First-principles data

According to r2SCAN, TaPd [P4/nmm] has an electronic density of states N(E_F) with SO coupling of 0.51 per eV per atom. At the r²SCAN+rVV10 level, ordered HgSe0.5S0.5 [I-42d] shows an electronic density of states N(E_F) with SO coupling of 0.003 per eV per atom. According to r²SCAN+rVV10, HgGeTe [P3m1] has an electronic density of states N(E_F) with SO coupling of 0.24 per eV per atom. At the r2SCAN level, YbCu4Ag [F-43m] shows an electronic density of states N(E_F) with SO coupling of 1.09 per eV per atom. At the r2SCAN level, Sr2CuHfS5 [Cmc21] shows an electronic density of states N(E_F) with SO coupling of 0.33 per eV per atom. According to r²SCAN+U, FeSnRuO6 [P42nm] has an electronic density of states N(E_F) with SO coupling of 0.03 per eV per atom. According to r2SCAN, PuIr3B2 [P6/mmm] has an electronic density of states N(E_F) with SO coupling of 0.66 per eV per atom. According to r²SCAN+rVV10, V3Te2 [I4/mmm] has an electronic density of states N(E_F) with SO coupling of 0.45 per eV per atom. At the r2SCAN level, YbPb [P4/mmm] shows an electronic density of states N(E_F) with SO coupling of 1.14 per eV per atom. According to r2SCAN, Ta3Se4 [P63/m] has an electronic density of states N(E_F) with SO coupling of 0.42 per eV per atom. According to r²SCAN+rVV10, BiIn2Se4 [Imma] has an electronic density of states N(E_F) with SO coupling of 0.29 per eV per atom. According to r²SCAN+rVV10, CuIn2AsTe2 [I-4m2] has an electronic density of states N(E_F) with SO coupling of 0.006 per eV per atom. According to r²SCAN+rVV10, Hg2CdTe3 [Cc] has an electronic density of states N(E_F) with SO coupling of 0.008 per eV per atom. According to r²SCAN+rVV10, As2TeSe6 [C2/m] has an electronic density of states N(E_F) with SO coupling of 0.43 per eV per atom. According to r²SCAN+rVV10, HgSnS [Cmcm] has an electronic density of states N(E_F) with SO coupling of 0.07 per eV per atom. At the r2SCAN level, Pt2Te [P63/mmc] shows an electronic density of states N(E_F) with SO coupling of 0.53 per eV per atom.